OH-terminated amorphous HfO₂ (6.7 OH nm⁻²), full inhibitor layer of (dimethylamino)dimethyl(3,3,3-trifluoropropyl)silane (bound by SiMe2(C2H4CF3)(NMe2) + H* → SiC5H10F3* + C2H7N), grafting density 1.7 molecules/nm², 1.19 nm² simulation cell
functional: ωB97M-V//r2SCAN+rVV10
remark: r2SCAN+rVV10 missed its lab check on layers' densities and losses; one patch of a glass that a learned potential made
mean ΔE_rxn per molecule: -1.38 eV

bare TiN(100), full inhibitor layer of 2,2,6,6-tetramethyl-3,5-heptanedione (enol) (bound by Hthd → C11H19O2* + ½ H2), 1.78 nm² cell, 1.7 molecules per nm²
functional: optB88-vdW//r2SCAN+rVV10
remark: r2SCAN+rVV10 missed its lab check on layers' densities and losses
mean ΔE_rxn per molecule: -2.70 eV